α-Al₂O₃, interstitial nitrogen atom (Nᵢ), charge state -3 by GGA-PBEsol => separation between the nitrogen atom and each of its 2 nearest aluminum atoms 1.85 angstrom, force constant k of the N–Al stretch (2 nearest Al atoms) 10.8 eV/Å², interatomic distance r(N–Al) to the 3rd closest Al atom 1.88 angstrom, k_stretch(N–Al) for the 3rd nearest Al 8.7 eV/Å², separation between nitrogen and its 4th closest neighboring aluminum atom 1.94 angstrom, k_stretch(N–Al) for the 4th nearest Al 5.5 eV/Å²
cubic AlSb, antimony-site nitrogen (NSb), charge-neutral by r²SCAN => separation between the nitrogen atom and each of its 4 nearest aluminum atoms 2.04 angstrom, force constant k of the N–Al stretch (4 nearest Al atoms) 2.8 eV/Å²